DFT results

tetragonal Li4Au (I4/mmm, tetragonal) was studied in PET-MAD-S 1.6 (machine-learned potential), where its elastic constant C11 equals 31.67 GPa, its elastic constant C12 equals 33.15 GPa, its elastic constant C13 equals 21.14 GPa, its elastic constant C33 equals 24.04 GPa and its elastic constant C44 equals 16.75 GPa. Sc2HfRh2 (P-3m1) was studied in DFT (PBEsol), where its calculated band gap equals 0.00 eV. monoclinic ZnMg2SSeTe (C2, monoclinic) was studied in hybrid DFT (HSE06), where its highest zone-centre vibration of the computed cell equals 320.9 cm⁻¹ and its energy of mixing from Mg3SSeTe and Zn3SSeTe in the Imm2 structure equals -4.178 meV/atom. HfMo4Se10 (P-3m1) was studied in rVV10, where its density of states within about 0.4 eV of the Fermi level equals 0.623 states/eV per atom. Within DFT (PBEsol), orthorhombic Al3PtNb2 (Cmmm, orthorhombic) is found to have a volume of 15.7 Å³/atom. Within DFT (PBEsol), cubic SnLa6SiC2 (Fm-3m, cubic) is found to have a formation energy of -0.38 eV/atom. monoclinic SrBaH3Br (C2/m, monoclinic) was studied in DFT (PBEsol), where its static dielectric constant equals 11.4. hexagonal LiRbSe (P-6m2, hexagonal) was studied in DFT (PBEsol) (remark: doubtful), where its hole mass (harmonic mean over directions) equals 1.025 m_e. cubic TaRb2Cl6 (Fm-3m, cubic) was studied in DFT (r2SCAN), where its calculated band gap equals 0.00 eV. rhombohedral ordered Mg0.4Hg0.6S (R-3m, rhombohedral) was studied in hybrid DFT (HSE06), where its density of states within about 0.2 eV of the Fermi level equals 0.089 states/eV per atom. Within r2SCAN-L, orthorhombic AgNi5 (Cmmm, orthorhombic) is found to have a density of states within about 0.2 eV of the Fermi level of 1.439 states/eV per atom, a spin polarisation near the Fermi level of -77.29 % and a largest spin moment on one atom of 0.630 μB. tetragonal VGaO4 (I-4, tetragonal) was studied in DFT (PBEsol), where its formation energy equals -2.16 eV/atom.